DFT results

According to HISS, interstitial H near the interface of Al2O3 on As-terminated In0.5Ga0.5As(001) (d = 1.3 Å into In0.5Ga0.5As from interface #2, lower As-term. In0.5Ga0.5As(001) face/Al2O3, CN = 1 (As) for q = +1, CN = 1 (As) for q = -1) (remark: one site in one model; not converged with the cell's size; the same calculation in HSE06 missed its lab check) has a thermodynamic charge transition level ε(+1/-1) referenced to the In0.5Ga0.5As valence band maximum of 0.84 eV.